When Zn$_{6}$Se$_{5}$Te (P3m1, trigonal) is calculated with SevenNet-0 (machine-learned potential), the bulk modulus is 54 GPa.
We ran PW91 on YPb$_{3}$ (Pm$\bar{3}$m, cubic) and found that its bulk modulus is 50 GPa.
When Ag$_{3}$Zn$_{2}$ (R$\bar{3}$m, rhombohedral) is calculated with DFT-PBEsol, the bulk modulus is 130 GPa.
We ran PET-OMAD-S (machine-learned potential) on Ca2GaGe (Amm2) and found that its bulk modulus is 44 GPa.
We ran DFT-PBE on fluorite-type CoSi$_{2}$ and found that its bulk modulus is 178 GPa. Experimentally, CoSi2 (Fm-3m) has a bulk modulus of 158 GPa (298 K, 660 A film on Si(100), from fitted C11 and C12, Brillouin scattering).
When PtAl (R-3m) is calculated with DFT-PBEsol, the bulk modulus is 191 GPa.
When Co4TiZrSi4 (C2/m) is calculated with MACE-MPA-0 (machine-learned potential), the bulk modulus is 188 GPa.
When MgHg3Se2Te2 (P3m1) is calculated with PET-OMat-S (machine-learned potential), the bulk modulus is 37 GPa.
We ran PET-OMat-S (machine-learned potential) on BeMg$_{3}$O$_{4}$ (I$\bar{4}$2m, tetragonal) and found that its bulk modulus is 131 GPa.
When dhcp Al is calculated with MEAM (force field), the bulk modulus is 79 GPa. Measurements on Al (Fm-3m) find a bulk modulus of 72 GPa (298 K).
We ran MACE-MPA-0 (machine-learned potential) on MgHgZn$_{2}$Te$_{4}$ (P$\bar{4}$m2, tetragonal) and found that its bulk modulus is 38 GPa.
When NbMo (Pm$\bar{3}$m, cubic) is calculated with DFT-PBE, the bulk modulus is 217 GPa.
When LaY$_{2}$LuO$_{6}$ (Cm, monoclinic) is calculated with MACE-MPA-0 (machine-learned potential), the bulk modulus is 119 GPa.
We ran PET-OMAD-S (machine-learned potential) on YSc$_{3}$P$_{4}$ (R$\bar{3}$m, rhombohedral) and found that its bulk modulus is 91 GPa.
When Ta4InTe4Se4 (F-43m) is calculated with PET-MAD-S 1.6 (machine-learned potential), the bulk modulus is 53 GPa.
When cubic BaZrO3 (Pm-3m) (started as Pm-3m) is calculated with DFT-PBEsol, the bulk modulus is 163 GPa.
We ran MACE-MPA-0+D3(BJ) (machine-learned potential) on AgGaCl$_{4}$ (C2/m, monoclinic) and found that its bulk modulus is 19 GPa.
We ran DFT-PBE on Mg$_{3}$O$_{2}$Te (P$\bar{3}$m1, trigonal) (remark: doubtful: differences from other cells or methods may come from unequal k-meshes, smearings or other settings) and found that its bulk modulus is 84 GPa.
We ran DFT-PBEsol on wurtzite ZnTe (P63mc) and found that its bulk modulus is 51 GPa. Experimentally, ZnTe (zincblende, F-43m) has a bulk modulus of 51 GPa.
When LiGaSe2 (Ima2) is calculated with SevenNet-l3i5 (machine-learned potential), the bulk modulus is 33 GPa.
When B3 MgO (on the lattice of ZnO) is calculated with WC, the bulk modulus is 132 GPa. When unstrained MgO (periclase, Fm-3m) is measured, the bulk modulus is 163 GPa (adiabatic).
When LiSr$_{3}$SbO$_{6}$ (R$\bar{3}$c, rhombohedral) is calculated with r2SCAN+D3(BJ), the bulk modulus is 102 GPa.
We ran PET-OMat-S (machine-learned potential) on WSeO$_{6}$ (P4/mmm, tetragonal) and found that its bulk modulus is 146 GPa.
When rock-salt CdTe (Fm$\bar{3}$m, cubic) is calculated with DFT (LDA), the bulk modulus is 61 GPa. Measurements on it find a bulk modulus of 68.7 GPa (6-coordinate, high-pressure phase).